HfAlSi (P3212) / rSCAN / mean atomic volume 17 A^3/atom